DFT results

silylated SiO<sub>2</sub> (α-cristobalite, (101) face) with 2.4 –OSi(CH₃)₃ and 2.4 residual OH per nm², F atom (in F3S; bonded to S; F-S 1.59 Å) of reacted SF4 (split into CH3F3S (with CH3 from the slab, with no bond to the surface) and F (on Si)), at a coverage of 0.61/nm² / PBEsol ΔSCF on r2SCAN+rVV10 geometries (remark: not checked against measurements; one of several forms of this termination; other products may be lower) / core-level F 1s binding-energy shift relative to F bonded to S in gaseous SF<sub>4</sub>, a mean over 4 such atoms -1.60 eV
bare monoclinic HfO2(001), F atom (bonded to C, and to Hf of the surface; F-C 1.43 Å, F-surface Hf 2.43 Å) of intact adsorbed hexafluorobutadiene, coverage 0.95 per nm² / PBEsol ΔSCF on r2SCAN+rVV10 geometries (remark: not checked against measurements; the surface is metastable, as it has a lower form; at best metastable, as a reacted form is lower; a bond of the surface opens) / F 1s CLS (ref. F bonded to C in C<sub>4</sub>F<sub>6</sub> gas, heavy-neighbour distance 1.35 Å) -0.88 eV